At the r²SCAN level, an In atom (bonded to 5 O; 3.31 Å from the defect) at an O vacancy holding one H (charge +1; as H on metal; the missing O was bonded to 1 In and 3 Zn; nearest metals In at 1.8 Å, Zn at 2.1 Å, Zn at 2.2 Å, Zn at 2.2 Å and In at 3.3 Å) in indium zinc oxide (amorphous, 1 In per 3 Zn) (remark: such values missed their lab check, which had only other elements; a learned potential made the glass) shows a quadrupole coupling C_Q of ¹¹⁵In of 288 MHz and a field-gradient asymmetry η of 0.70.
At the HSE06 on r2SCAN geometries level, an In atom (bonded to 5 O; 3.96 Å from the defect) at an O vacancy (charge +2; the missing O was bonded to 3 In and 1 Ga; nearest metals In at 1.9 Å, In at 2.2 Å, Ga at 2.4 Å, In at 2.6 Å and In at 3.3 Å) in indium gallium oxide (amorphous, 3 In per 1 Ga) (remark: such values missed their lab check, which had only other elements; a learned potential made the glass) shows a quadrupole coupling C_Q of ¹¹⁵In of 202 MHz.
According to r²SCAN, an In atom (bonded to 6 O; 2.51 Å from the defect) at an O vacancy with one H 4.1 Å away (charge -1; as H on metal; the missing O was bonded to 2 In and 2 Zn; the metals nearest to the vacant site are Zn at 1.6 Å, In at 1.8 Å, In at 2.5 Å, In at 3.1 Å and Zn at 3.3 Å) in amorphous In-Zn oxide (In:Zn = 1:1) (remark: such values missed their lab check, which had only other elements; a learned potential made the glass; metals trap two of the electrons, and in HSE06 such forms are almost never as stable as charge +1) has a quadrupole coupling C_Q of ¹¹⁵In of 118 MHz and a field-gradient asymmetry η of 0.31.
According to HSE06 on r2SCAN geometries, an In atom (bonded to 6 O; 4.00 Å from the defect) at an O vacancy holding one H (charge -1; as H on metal; the missing O was bonded to 3 Ga; nearest metals Ga at 1.6 Å, Ga at 1.8 Å, Ga at 2.5 Å, Ga at 3.4 Å and Ga at 3.6 Å) in amorphous In-Ga oxide (In:Ga = 1:5) (remark: such values missed their lab check, which had only other elements; a learned potential made the glass; metals trap two of the electrons, and in HSE06 such forms are almost never as stable as charge +1; the sign means little, as η is near 1) has a quadrupole coupling C_Q of ¹¹⁵In of 219 MHz.
At the HSE06 on r2SCAN geometries level, an In atom (neighbours O at 2.02, 2.03, 2.10 and 2.10 Å; nearest metal Ga at 3.14 Å; 2.27 Å from the defect) at an O vacancy (charge +2; the missing O was bonded to 3 In and 1 Ga; nearest metals In at 2.3 Å, Ga at 2.4 Å, In at 2.5 Å, In at 3.2 Å and Ga at 3.5 Å) in indium gallium oxide (amorphous, 2 In per 1 Ga) (remark: such values missed their lab check, which had only other elements; a learned potential made the glass) shows a quadrupole coupling C_Q of ¹¹⁵In of 342 MHz and a field-gradient asymmetry η of 0.46.
At the HSE06 on r2SCAN geometries level, an In atom (bonded to 5 O at 2.03 to 2.27 Å) in amorphous In-Ga-Zn oxide (In:Ga:Zn = 3:1:1) (defect-free, quenched sample 5) (remark: such values missed their lab check, which had only other elements; a learned potential made the glass) shows a quadrupole coupling C_Q of ¹¹⁵In of -228 MHz.
According to HSE06 on r2SCAN geometries, an In atom (bonded to 5 O; to 6 O without the defect; 2.50 Å from the defect) at an O vacancy (charge 0; the missing O was bonded to 2 In and 1 Ga; nearest metals Ga at 1.4 Å, In at 2.1 Å, In at 2.5 Å, Ga at 2.9 Å and Ga at 3.3 Å) in indium gallium oxide (amorphous, 1 In per 2 Ga) (remark: such values missed their lab check, which had only other elements; a learned potential made the glass) has a quadrupole coupling C_Q of ¹¹⁵In of 179 MHz.
According to LAK on r2SCAN geometries, an In atom (neighbours O at 1.99, 2.05 and 2.19 Å; H at 1.76 Å; nearest metal In at 3.21 Å; 1.76 Å from the defect) at an O vacancy holding one H (charge +1; as H on metal; the missing O was bonded to 3 In and 1 Ga; nearest metals In at 2.5 Å, In at 2.5 Å, In at 2.7 Å, Ga at 2.7 Å and In at 3.0 Å) in indium gallium oxide (amorphous, 1 In per 1 Ga) (remark: such values missed their lab check, which had only other elements; a learned potential made the glass; includes a lasting rearrangement of the glass) has a quadrupole coupling C_Q of ¹¹⁵In of 378 MHz and a field-gradient asymmetry η of 0.40.
According to HSE06 on r2SCAN geometries, an In atom (bonded to 5 O at 2.10 to 2.24 Å) in amorphous In-Ga-Zn oxide (In:Ga:Zn = 10:1:1) (defect-free, quenched sample 7) (remark: such values missed their lab check, which had only other elements; a learned potential made the glass; the sign means little, as η is near 1) has a quadrupole coupling C_Q of ¹¹⁵In of 198 MHz.
According to r²SCAN, an In atom (bonded to 6 O; 3.14 Å from the defect) at interstitial H (charge +1; as a hydroxyl; nearest metals In at 2.5 Å, In at 2.6 Å, In at 2.7 Å, In at 2.8 Å and In at 3.0 Å) in In₂O₃ (amorphous) (remark: such values missed their lab check, which had only other elements; a learned potential made the glass) has a quadrupole coupling C_Q of ¹¹⁵In of 190 MHz and a field-gradient asymmetry η of 0.82.
According to HSE06 on r2SCAN geometries, an In atom (bonded to 6 O; 2.96 Å from the defect) at an O vacancy holding two H (charge +2; as one H on metal and a hydroxyl; the missing O was bonded to 3 In; nearest metals In at 1.9 Å, In at 2.2 Å, In at 2.7 Å, In at 3.1 Å and In at 3.3 Å) in indium zinc oxide (amorphous, 5 In per 1 Zn) (remark: such values missed their lab check, which had only other elements; a learned potential made the glass) has a quadrupole coupling C_Q of ¹¹⁵In of 202 MHz.
At the HSE06 on r2SCAN geometries level, an In atom (bonded to 5 O; to 6 O without the defect; 2.55 Å from the defect) at an O vacancy (charge +2; the missing O was bonded to 2 In and 2 Zn; nearest metals Zn at 2.2 Å, In at 2.5 Å, In at 2.6 Å, Zn at 2.7 Å and Zn at 3.1 Å) in indium zinc oxide (amorphous, 1 In per 2 Zn) (remark: such values missed their lab check, which had only other elements; a learned potential made the glass) shows a quadrupole coupling C_Q of ¹¹⁵In of -269 MHz.